Calculations on Sc3SnN (space group Pm-3m) with r²SCAN yield a shear modulus of 83 GPa and a Young's modulus of 201 GPa. Calculations on orthorhombic Fe₃Al₂Si₄(010) covered by hexagonal Mg(101̄1), fit 3 with r²SCAN+rVV10 yield a work of separation of 2.23 J/m², a shortest distance across of 2.66 Å and a contact potential of -0.220 eV. Calculations on hexagonal AlN(112̄0) covered by anti-ThCr2Si2-type Gd₂BiO₂(101) with r²SCAN+rVV10 yield a shortest distance across of 1.76 Å and an interface dipole of -1.79 eV. With r²SCAN+rVV10 with HSE06 band edges, we obtain for the scheelite-type CaWO₄(112)/hexagonal CdSe(101̄0) heterojunction, fit 2 a valence offset (film less substrate) of -2.85 eV and a conduction offset (film less substrate) of 1.27 eV. Calculations on tetragonal ZnF₂(100) covered by trirutile MgSb₂O₆(100) with r²SCAN+rVV10 yield a work of separation of 2.30 J/m², a shortest distance across of 1.92 Å and an interface dipole of 0.344 eV. With r²SCAN, we obtain for Sc3MgO (space group Pm-3m) a shear modulus of 67.8 GPa and a Young's modulus of 163 GPa. With r²SCAN+rVV10, we obtain for Pnnm Ti2Se(100) on Fm-3m LiCl(100) a shortest distance across of 2.47 Å and an interface dipole of 0.862 eV. With r²SCAN+rVV10 with HSE06 band edges, we obtain for the 2D heterostructure WSe₂/PtSe₂ an electron barrier from the lower sheet into the upper of 0.523 eV. Calculations on orthorhombic BaCeO₃(010) covered by cubic BaS(100) with r²SCAN+rVV10 yield a work of separation of 1.31 J/m², a shortest distance across of 2.81 Å and an interface dipole of 1.16 eV. Calculations on Fm-3m NaF(100) on Pm-3m SrTiO3(100) with r²SCAN+rVV10 yield a work of separation of 0.680 J/m², a shortest distance across of 2.12 Å and an interface dipole of -1.24 eV. Calculations on the hexagonal LiO(0001)/ilmenite-type CaSnO₃(0001) heterojunction with r²SCAN+rVV10 with HSE06 band edges yield a valence offset (film less substrate) of 1.14 eV and a conduction offset (film less substrate) of 0.699 eV. Calculations on GaAs0.5Sb0.5/In0.5625Al0.4375As on InP(001) with HSE06 with spin–orbit coupling yield an electron barrier from the first layer into the second of -0.0621 eV, a hole barrier from the first layer into the second of 0.614 eV, a computed first layer's gap of 0.741 eV and a computed second layer's gap of 1.29 eV.